Computed values

DFT-PBEsol predicts that a neutral Cd-on-In antisite in CdIn2SiAs4 (I-42m) (32-atom cell, from the pure elements) has an energy of formation of 0.8 eV.

DFT-HSE06 gives Mg at the Fe position in spinel FeV2O4 (1 of 4 replaced) a total magnetic moment per cell of 4 Bohr magnetons and a largest local magnetic moment (spin contribution) of 3.554 Bohr magnetons.